DFT results

optB88-vdW run on Mo3Co2PtAl2 in Pm finished: near-Fermi-level density of states (DOS, window half-width ≈ 0.4 eV) = 0.929 states/eV per atom